Computed values

[ωB97X-D3(BJ)] gaseous C2F5Br, name: bromopentafluoroethane: C–F bond length = 1.334 Å, C–C interatomic distance = 1.554 Å, C–Br bond length = 1.919 Å
[HSE06-D3(BJ) on r2SCAN+rVV10 geometries] a 5-layer stack of WS2 in AbA CaC AbA BcB CaC stacking, sites lettered from the bottom, anions in capitals (remark: not checked against measurements): potential step (top vacuum minus bottom vacuum) = -99.2 mV, vertical 2D polarization (up is positive) = -0.878 pC/m